Calculated properties

AlFe5Ti4 (space group P4/mmm, No. 123), neutral aluminum vacancy defect (Vac_Al), 40-atom supercell
functional: PBEsol
average DOS within approximately ±0.4 eV of the Fermi level: 0.830 states/eV per atom
spin polarisation in the vicinity of the Fermi level: -12.78 %
net magnetic moment of the simulation cell (spin only): 1.532 μB
largest local magnetic moment (spin contribution): 0.220 μB

(0001)-oriented CuPt2 surface (space group P63/mmc, No. 194), film 6.6 angstroms in thickness
functional: PBEsol+SOC
remark: doubtful: it includes the strain energy of another functional's geometry
surface energy γ: 1.3 J m⁻²

Cs5Nb2S4Br9 (space group Immm), neutral Nb vacancy, 40-atom cell
functional: HSE06
theoretical widest DOS gap near the Fermi level E_F: 1.409 eV
theoretical energy gap between occupied and unoccupied states: 1.409 eV
net magnetic moment of the simulation cell (spin only): 1 μB
largest local magnetic moment (spin contribution): 0.341 μB

L12 Pd3Fe, molybdenum on the iron site (Mo_Fe), 1 in every 8 substituted
functional: PBEsol
remark: doubtful
net magnetic moment of the simulation cell (spin only): 31.2 μB

SnCdNa2Br6 (space group R3, No. 146), neutral bromine vacancy defect (Vac_Br) (site 2 of 2), 30-atom supercell
functional: SCAN+rVV10
net magnetic moment of the simulation cell (spin only): 1 μB
largest local magnetic moment (spin contribution): 0.306 μB

Ga6V6Hf (space group Immm, No. 71), neutral vanadium vacancy defect (Va_V) (site 1 of 2), 26-atom host supercell, chemical potentials taken from the elemental phases
functional: r2SCAN
E_f: 2.3 eV

Hf4GaSnN2 (space group P-6m2), neutral Hf-on-Ga antisite, 32-atom cell
functional: r2SCAN
average DOS within approximately ±0.4 eV of the Fermi level: 0.381 states/eV per atom

SnIn2Rh2 (space group P4/mbm, No. 127)
functional: optPBE-vdW
theoretical VBM–CBM gap: 0.0 eV

Cu4La4O4SSe3 (space group P4mm, No. 99), neutral selenium vacancy defect (Vac_Se) (site 2 of 2), 32-atom supercell
functional: HSE06
theoretical widest DOS gap near the Fermi level E_F: 1.996 eV
theoretical energy gap between occupied and unoccupied states: 1.996 eV

VMoW2Te8 (space group P3m1, No. 156)
functional: PBEsol+DMFT
maximum PM-phase persistent d-shell moment: 0.781 μB
max. d-shell μ_inst: 2.009 μB

Pb3CdS2Se2 (space group R3m)
functional: r2SCAN
a: 4.204 Å
unit-cell parameter c: 41.27 Å

(10-10)-oriented NiSn2F6 surface (space group P-3, No. 147), film 15.2 angstroms in thickness
functional: HSE03
largest local magnetic moment (spin contribution): 1.800 μB

Te2Se (space group P63mc), sheet, 1 layer
functional: r2SCAN+D4
cleavage energy E_cl: 0.3 J m⁻²

Zr5Mo (space group P4/mmm)
functional: r2SCAN
atomic volume: 22 Å³ per atom

GaInPSb (space group I212121, No. 24), silicon on the phosphorus site (Si_P), 1 in every 8 substituted
functional: r2SCAN
theoretical widest DOS gap near the Fermi level E_F: 0.394 eV
theoretical energy gap between occupied and unoccupied states: 0.000 eV

La4BBrCl4 (space group C2/m, No. 12)
functional: PET-MAD-S 1.6 (machine-learned potential)
remark: without LO-TO splitting
top zone-centre optical mode: 386 cm⁻¹

(110)-oriented In4Ir5Fe surface (space group P4/mmm, No. 123), film 8.5 angstroms in thickness
functional: r2SCAN
surface energy γ: 1.6 J m⁻²

ZnCaO2 (space group Pnma, No. 62)
functional: r2SCAN
atomic volume: 12 Å³ per atom

Al5Mn (space group P-62m, No. 189), neutral manganese vacancy defect (Vac_Mn), 36-atom supercell
functional: PBEsol+DMFT
maximum PM-phase persistent d-shell moment: 0.659 μB
max. d-shell μ_inst: 2.167 μB

Ag2CdSiS3Se (space group Cm), Sb substituting for Se, 1 in 4
functional: r2SCAN+rVV10
theoretical widest DOS gap near the Fermi level E_F: 0.339 eV
theoretical energy gap between occupied and unoccupied states: 0.339 eV

(100)-oriented InCdCsP2 surface (space group C2/m, No. 12), film 6.8 angstroms in thickness
functional: r2SCAN+SOC
VBM depth below vacuum: 3.6 eV

Zn3Cd5Se6Te2 (space group R3m, No. 160), magnesium on the zinc site (Mg_Zn) (site 1 of 3), 1 in every 9 substituted
functional: PBEsol
remark: doubtful: it relaxed to a cell whose proportions differ from the given one's by over 8%
theoretical energy gap between occupied and unoccupied states: 0.000 eV

(100)-oriented SnInRh2 surface (space group I4/mmm, No. 139), film 8.7 angstroms in thickness
functional: r2SCAN
mean nearest-neighbour (NN) spacing: 2.718 Å
vertical distance between the film's topmost and bottommost nuclei: 6.965 Å
smallest interatomic separation: 2.651 Å

PdRb2Br2ClI (space group Amm2, No. 38)
functional: LAK
excess enthalpy over a mechanical mixture of Amm2 Rb2PdCl3I and Amm2 Rb2PdBr3I: 1.699 meV per atom